Within r2SCAN meta-GGA, a Ga-on-Si substitution (site 1 of 2) in tetragonal LuSi2NbO8 in I-4m2 (substituted fraction x = 1/6) is found to have a maximum local spin moment of 0.153 μB.
A neutral missing Sc atom (site 3 of 4) in trigonal GaSc2N3 in P3m1 (cell size N_atoms = 36) was studied in DFT (PBE), where its maximum local spin moment equals 0.549 μB.